compound  case  theory  remark  result
Br(ads) on amorphous Al<sub>2</sub>O<sub>3</sub>, OH coverage 7.2 groups/nm²  areal density of adsorbates: 0.90 nm⁻²  RPBE-D3//r²SCAN+rVV10  not checked against measurements; one small patch, and a learned potential made the glass; the surface is metastable, as it has a lower form  E<sub>ad</sub> (negative values indicate attraction to the surface) -1.05 eV; adsorption energy using one-half the total energy of free Br<sub>2</sub> as the zero 0.07 eV
iPrOH adsorbed on bare Ru(0001)  0.99 intact molecules per nm²  rev-vdW-DF2  the same calculation in r2SCAN+rVV10 missed its lab check  E<sub>ad</sub> (negative values indicate attraction to the surface) -0.91 eV